According to r²SCAN, P substitution for Si at the Si-terminated NiSi2(111) ∥ N-terminated TiN(111) CSL interface (one solute atom per 0.88 nm², with TiN strained -2.8% and -2.8% to fit a 7:12 surface-cell match at 10.9° rotation) (remark: not checked against measurements; an idealized interface, with no sites tried inside the TiN) has an E_seg at the most stable segregation site, relative to a substitutional site in bulk NiSi2 (negative if bound) of -0.87 eV.